[DFT-PBEsol] ordered Sn0.25Si0.75O2 [C2, #5]: a = 7.207 Å, unit cell dimension b = 7.167 Å, lattice constant c = 7.232 Å, mass density = 2.943 g/cc, mean distance to the closest neighbouring atom = 1.650 Å, β (conventional cell) = 90.40 degrees